Simulation summary

the gas-phase dissociative electron attachment e⁻ + Hdmap → (CH3)2NCH2CHCH3 + OH⁻, parent molecule: 1-dimethylamino-2-propanol
functional: B2GP-PLYP-D3(BJ)//ωB97X-D3(BJ)
remark: not checked against measurements
thermochemical threshold at 0 K: 2.29 eV

gas-phase reaction HfCl(NH2)3 → Hf(NH2)3 + Cl
functional: ωB97M-V//PBE0-D3(BJ)
remark: not checked against measurements
bond dissociation enthalpy (BDE) at 298 K: 535.0 kJ mol⁻¹
Δ_rG (298 K, 1 bar): 495 kJ mol⁻¹
Δ_rG (500 K, 1 bar): 468 kJ mol⁻¹
Δ_rG (700 K, 1 bar): 441 kJ mol⁻¹

CH3N* → CH3* + N* on the Mo/N-terminated β-Mo2N(001) surface
functional: harmonic transition-state theory on rev-vdW-DF2
remark: this method missed its lab check on barriers
base-10 logarithm of the forward reaction rate constant in s⁻¹ at 200 °C: 2.3
base-10 logarithm of the forward reaction rate constant in s⁻¹ at 300 °C: 4.1
base-10 logarithm of the forward reaction rate constant in s⁻¹ at 400 °C: 5.4
log10 k_b (s⁻¹ per site, unit coverages) at 300 °C: 0.7

gas-phase reaction ZrCl4 + H2O → ZrCl3(OH) + HCl
functional: PBE0-D3(BJ)
remark: not checked against measurements
reaction enthalpy at 298 K: 16.9 kJ mol⁻¹
entropy change of the reaction at 298 K and 1 bar: 16 J/(mol K)

unpassivated, adsorbate-free Si(001) surface, 2×1, reaction SiH3CH3(g) → SiH2CH3* + H* (dissociative adsorption) at the two atoms of one dimer (bare Ge and bare Ge), surface cell area 2.36 nm²
functional: RPBE//r2SCAN+rVV10
remark: r2SCAN+rVV10 missed its lab check on barriers
ΔE‡ (from the adsorbed state): 0.69 eV
transition state energy with respect to the isolated reactants: 0.68 eV
reverse barrier height E_b,rev: 1.60 eV

bond cleavage in N2H4* to yield NH2NH* and H* on Rh(111) with an acetylacetonate adlayer of 1.9 ligands nm⁻², 1.57 nm² cell, acac: acetylacetonate
functional: r2SCAN+rVV10//rev-vdW-DF2
remark: the same calculation in rev-vdW-DF2 missed its lab check on clean surfaces' barriers; the barrier may be too high, as the path starts above the reactants' lowest state; any barrier to entering the layer is left out; the slab's lower magnetic state isn't used
E_TS − E(gas-phase reactant): -0.90 eV

individual Sc atom on a free-standing 1H-MoSe2 membrane with a single-atom Mo vacancy, at the site where it adsorbs
functional: r2SCAN+rVV10
atoms-in-molecules (AIM) charge on Sc: 1.64 e
Hirshfeld magnetic moment of Sc: 0.21 μB
N↑ − N↓: 3 μB
nearest-neighbour Sc–Se distance: 2.63 Å
nearest-neighbour Sc–Mo distance: 3.40 Å

isolated slab with 5 metal-atom layers built from bulk P42/nmc HfO2 in the (101) orientation, indices for (a, b, c) = (3.6, 3.6, 5.2) Å, 4 HF(ads) per 45 Å² on each side
functional: r2SCAN+rVV10
remark: not checked against measurements; it may have no barrier to the lower form; sensitive to the arrangement of H; only metastable; the k-mesh can miss a band edge
bulk-referenced EA on the higher-vacuum-level side of the slab: 1.49 eV
electron affinity measured from the bulk E_C to the lower of the two surface vacuum levels: 1.43 eV